DFT results

| crystal | system | method | remark | I-H bond length within the adsorbate [Å] |
|---|---|---|---|---|
| HI on Si-terminated TaSi₂(10-12) with 7.9 preadsorbed Si atoms per nm² | surface cell area 1.53 nm² | rev-vdW-DF2 | - | 1.68 |
| HI on Ni/Si-terminated NiSi(111) with 6.0 preadsorbed I atoms/nm² | surface cell area 1.16 nm² | rev-vdW-DF2 | an adsorbed state may be short-lived | 1.65 |